Calculated properties

CuZrSi in #62, (001) slab, 3.6 Å slab by r2SCAN+SOC → calculated E_g 0.0 eV
AlIrBaO6 in #149, (11-20) slab, 7.6 Å slab by r2SCAN+D3(BJ) → ionization potential 6.0 eV
YMg2Ge2 in #139, La dopant on an Y site (La_Y), 1 of 5 replaced by HSE06 → energy of substitution -0.6 eV
BaMn2As2O in P4/mmm, neutral Mn vacancy, 24-atom cell by PBEsol+DMFT → max. long-lived d moment (PM state) 3.764 Bohr magnetons, largest instantaneous d-electron local moment 3.913 Bohr magnetons
ScSrAs in #129 by r²SCAN → lattice constant a 4.277 angstrom, length of lattice vector c 9.761 angstrom
PtPd3La4P2As2O4 in #42 by MACE-MPA-0 (machine-learned potential) → atomic volume 18 Å³/atom
GaHf2C in #166, (11-20) slab, 9.8 Å slab by PBEsol → vacuum work function 3.5 eV
ZnCuBa2 in #194, Fe dopant on a Cu site (Fe_Cu), 1 of 8 replaced by PBEsol (remark: doubtful) → spin polarisation of the electronic states near the Fermi level -7.71 %, net spin magnetic moment per cell 2.212 Bohr magnetons
Zn3TiZr2 in #123, (101) slab, 6.1 Å slab by r²SCAN → specific surface energy 2.1 J m⁻²
NbTi2Sb in #123, (110) slab, 4.9 Å slab by r²SCAN → calculated E_g 0.0 eV
PtHf2S3Se3 in #8 by LDA → m_e* 0.42 mₑ
K4H3Cl in Cmmm, Br substituting for Cl, 1 in 8 by HSE06 → lattice constant a 8.378 angstrom, unit-cell parameter b 11.84 angstrom, length of lattice vector c 4.176 angstrom, mean dopant–neighbour distance over the 6 closest atoms 3.141 angstrom, volumetric strain based on volume per atom 0.752 %
IrTa in #141, (001) slab, 10.4 Å slab by PBEsol → density of electronic states g(E) within roughly 0.2 eV on either side of the Fermi level 0.904 states/eV per atom
Al4AgLaGe2 in #166, neutral Ge-on-Al antisite defect (Ge_Al) (4-fold site), 32-atom simulation cell, with respect to the elemental phases by HSE06 (remark: doubtful: it includes the strain energy of another functional's geometry) → defect formation energy 1.1 eV
KFr2Cl3 in #164 by PBEsol → heat of formation -1.9 eV atom⁻¹
monoclinic BiBa2SbO6, (010) slab, 6.0 Å slab by r²SCAN → CBM depth below vacuum 2.6 eV